r²SCAN+rVV10 run on CaPtO3(110) (Cmcm) on CuGaS2(110) (I-42d) finished: separation work = 1.74 J m⁻², shortest interatomic distance across the interface = 1.92 Å, interface dipole potential step ΔV = -0.269 eV
r²SCAN+rVV10 run on Ta-terminated TaN(0001) (tungsten carbide structure) with a Ni(111) overlayer finished: ideal work of separation (W_sep) = 5.78 J m⁻², work of adhesion (limited to the metal's work of cohesion) = 4.94 J m⁻², Young contact angle θY = 0 degrees, equilibrium interfacial distance d0 = 2.15 Å
r²SCAN+rVV10 run on Sc3InN(110) (Pm-3m) on SiC(110) (F-43m) finished: shortest interatomic distance across the interface = 2.17 Å, interface dipole potential step ΔV = -2.27 eV
r²SCAN+rVV10 with HSE06 band edges run on Si2N2O(110) (Cmc2_1) grown on In2O3(100) (Ia-3) finished: valence band step from In2O3 to Si2N2O = 1.37 eV, conduction band step from In2O3 to Si2N2O = 5.41 eV
r²SCAN+rVV10 run on P42/mnm MgF2(110) on I-42d AgAlS2(101) finished: separation work = 0.496 J m⁻², shortest interatomic distance across the interface = 1.78 Å, interface dipole potential step ΔV = -0.444 eV
r²SCAN+rVV10 with HSE06 band edges run on ZnTe(110) (F-43m) grown on Ca2ZnN2(001) (I4/mmm) finished: valence band step from Ca2ZnN2 to ZnTe = -0.420 eV, conduction band step from Ca2ZnN2 to ZnTe = 0.0157 eV
r²SCAN+rVV10 run on Fm-3m NdTe(100) on Fm-3m TiC(100), fit 2 finished: separation work = 1.38 J m⁻², shortest interatomic distance across the interface = 2.53 Å, Φ(NdTe) − Φ(TiC) = -1.59 eV
r²SCAN+rVV10 run on Fm-3m Au(110) on I41/amd ScVO4(101) (remark: this method failed a lab check: work of separation) finished: separation work = 0.702 J m⁻²
dielectric-dependent PBE0 run on amorphous Si0.7Ti0.3O2 on GaN (remark: a learned potential made the glass) finished: theoretical forbidden gap width of the dielectric = 7.21 eV
r²SCAN+rVV10 run on AuZn(110) (Pm-3m) on BaS(100) (Fm-3m), fit 2 finished: shortest interatomic distance across the interface = 2.49 Å, interface dipole potential step ΔV = 2.23 eV
r²SCAN+rVV10 with HSE06 band edges run on Pbcn AlTaO4(010) on R-3m B(10-11) finished: valence band step from B to AlTaO4 = -4.31 eV, conduction band step from B to AlTaO4 = -1.38 eV
r²SCAN+rVV10 run on Sr4P2O(101) (I4/mmm) on SiO2(10-10) (P3_221), fit 3 finished: shortest interatomic distance across the interface = 1.60 Å
r²SCAN+rVV10 with HSE06 band edges run on P63/mmc ScAl3C3(0001) on P63mc ZnO(11-20), fit 3 finished: valence band step from ZnO to ScAl3C3 = 2.68 eV, conduction band step from ZnO to ScAl3C3 = 0.891 eV
r²SCAN+rVV10 run on Pnma PbCl2(001) on Pnma BaCl2(001) finished: separation work = 0.689 J m⁻², shortest interatomic distance across the interface = 2.99 Å, interface dipole potential step ΔV = 0.0375 eV
r²SCAN+rVV10 with HSE06 band edges run on Hf5Te4(100) (I4/m) on top of BN(0001) (P6_3/mmc) (remark: this method failed a lab check: a barrier's change between two metals on one substrate) finished: n-type Schottky barrier height = 2.20 eV, p-type Schottky barrier height = 3.32 eV
r²SCAN+rVV10 with HSE06 band edges run on BaSiF6(11-20) (R-3m) grown on CaZn2P2(0001) (P-3m1) finished: valence band step from CaZn2P2 to BaSiF6 = -6.06 eV, conduction band step from CaZn2P2 to BaSiF6 = 2.76 eV